Computed values

Calculations on the orthorhombic Co3 Ru2 (001) surface (space group Immm, orthorhombic) (film 12.6 angstroms in thickness) with HSE06 (remark: doubtful: the run may have ended in a false, metastable or unconverged electronic or spin state) yield a N(E) within ~0.2 eV of E$_F$ of 0.412 states/eV per atom and a spin polarization near E$_F$ of -24.45 %.
Calculations on tetragonal Co1 Pd1 Ti4 (space group P4/mmm, tetragonal) with PBEsol yield a N(E) within ~0.2 eV of E$_F$ of 0.770 states/eV per atom, a spin polarization near E$_F$ of 2.14 %, a G$_H$ of 59.84 GPa, a Young's modulus (Voigt–Reuss–Hill average) of 159.3 GPa, an elastic modulus C$_{11}$ of 238.7 GPa and an elastic modulus C$_{12}$ of 102.1 GPa.
With WC, we obtain for the orthorhombic Ge6 Mo1 V1 W1 (100) surface (space group Fmm2, orthorhombic) (film 7.0 angstroms in thickness) a N(E) within ~0.2 eV of E$_F$ of 0.770 states/eV per atom, a spin polarization near E$_F$ of -3.10 % and a maximum spin magnetic moment on a single atom of 1.464 Bohr magnetons.
Calculations on the (110) surface of Ti6C3O2 (space group C2/m) (4.3 Å film) with HSE06 yield a N(E) within ~0.2 eV of E$_F$ of 0.376 states/eV per atom.
With vdW-DF-cx, we obtain for the trigonal Au3 Cu1 Ni2 Sn6 (11$\bar{2}$0) surface (space group P$\bar{3}$1m, trigonal) (film 3.6 angstroms in thickness) a N(E) within ~0.2 eV of E$_F$ of 0.649 states/eV per atom.
Calculations on Ca2AuGe2 (space group C2/m) with HSE06 yield a N(E) within ~0.2 eV of E$_F$ of 0.248 states/eV per atom.
With HISS, we obtain for monoclinic Au2 Cu1 Pd2 (space group C2/m, monoclinic) a N(E) within ~0.2 eV of E$_F$ of 0.203 states/eV per atom.
Calculations on the tetragonal Ga1 Mg2 Pt1 Sr1 (100) surface (space group I4mm, tetragonal) (film 6.6 angstroms in thickness) with PBEsol (remark: doubtful) yield a N(E) within ~0.2 eV of E$_F$ of 0.550 states/eV per atom.
Calculations on a (11$\bar{2}$0)-oriented film of Ge1 Rh1 Ti1 (thickness ≈ 9 Å, indices referred to the ordered cell, Cu substituted for the outermost Rh) with PBEsol yield a N(E) within ~0.2 eV of E$_F$ of 0.698 states/eV per atom.
With PBEsol, we obtain for the rhombohedral Ba1 Rh2 Sb1 (10$\bar{1}$0) surface (space group R$\bar{3}$m, rhombohedral) (film 6.5 angstroms in thickness) (remark: doubtful) a N(E) within ~0.2 eV of E$_F$ of 1.004 states/eV per atom.
Calculations on the monoclinic Ni3 Pt1 Si4 (010) surface (space group P2$_1$/m, monoclinic) (film 8.5 angstroms in thickness) with LDA yield a N(E) within ~0.2 eV of E$_F$ of 0.328 states/eV per atom.
Calculations on tetragonal Mo3 Ta2 Ti1 (space group P4/mmm, tetragonal) with v2-sregTM yield a N(E) within ~0.2 eV of E$_F$ of 1.146 states/eV per atom.
Calculations on a (100)-oriented film of Pt5 Ti1 (slab thickness of about 10 Å) with vdW-DF-cx yield a N(E) within ~0.2 eV of E$_F$ of 0.790 states/eV per atom.
With PBEsol, we obtain for the tetragonal Ag2 Ge1 La1 Sn1 (100) surface (space group I4mm, tetragonal) (film 4.4 angstroms in thickness) a N(E) within ~0.2 eV of E$_F$ of 0.331 states/eV per atom.
With r2SCAN, we obtain for the orthorhombic Al3 Ir1 (001) surface (space group Cmcm, orthorhombic) (film 16.9 angstroms in thickness) a N(E) within ~0.2 eV of E$_F$ of 0.263 states/eV per atom.
With PBEsol, we obtain for the (100) surface of CaY2As2 (space group P4/mbm) (11.6 Å film) a N(E) within ~0.2 eV of E$_F$ of 0.554 states/eV per atom.